We ran LAK on r2SCAN geometries on a Zn atom (bonded to 5 O at 1.94 to 2.18 Å) in amorphous 1:1:2 indium-gallium-zinc oxide (sample 4, generated by quenching, no defect introduced) (remark: such values missed their lab check; a learned potential made the glass) and found that its nuclear quadrupole coupling constant C_Q of ⁶⁷Zn is -11.9 MHz.